Computed values

At the DFT (PBEsol) level, the (11-20) surface of InAl2BP4 [P3m1] (5.6 Å film) shows a surface formation energy of 0.62 J/m^2.
At the PET-OMAD-S (machine-learned potential) level, the P_{Ge} defect in hexagonal ordered Sn0.5Ge0.5 [P63mc] (1 out of 18) shows a substitutional energy of -0.02 eV.